crystal	space group	system	functional	remark	conduction-band effective mass [m0]
tetragonal TiZrPb2O6	P4mm, tetragonal	+1% equibiaxial strain in (001)	DFT (LDA)	doubtful	0.82
layered alpha-AlLiO2	-	-0.75% equibiaxial strain in (0001)	DFT (PBE)	-	0.53
monoclinic SnSi5	P2_1/m, monoclinic	+2% equibiaxial strain in (001), other strain components zero	WC	doubtful: the gap is so narrow that the bands may be inverted	0.32
monoclinic Cd5HgTe6	Cm, monoclinic	-	DFT (r2SCAN)	-	0.07
tetragonal Ca4CCl4	I4/mmm, tetragonal	-	DFT (PBEsol)	-	0.37
orthorhombic BaSi6N8	Imm2, orthorhombic	-	GLLB-SC	-	1.21
Na4Zn4AsP3	P-43m	-	DFT (PBE)	doubtful: the gap is so narrow that the bands may be inverted	0.03
tetragonal ordered Ge0.5Sn0.5S2	I-4, tetragonal	-	WC	-	0.35
monoclinic InScO3	C2/m, monoclinic	in the unit cell of GaInO3	optB86b-vdW	-	0.45
cubic CsGeI3	Pm-3m	-	AM05	-	0.08
rhombohedral ordered Sn0.125Si0.875C	R3m, rhombohedral	-	revTPSS	-	0.45
orthorhombic AlLaO3	Imma, orthorhombic	-2% equibiaxial strain in (001)	DFT (PBEsol)	-	0.62
Mg3CdSnSiO8	R3m	-	vdW-DF2	-	0.27
orthorhombic NbRbS3	Amm2, orthorhombic	-	DFT (r2SCAN)	doubtful: the gap is so narrow that the bands may be inverted	0.36
ordered GaSe0.75S0.25	-	atomically thin sheet, under an in-plane biaxial strain of +0.5%	SCAN	-	0.23
orthorhombic ZrGe3O8	C222, orthorhombic	-0.5% equibiaxial strain in (001)	DFT (PBE)	-	0.39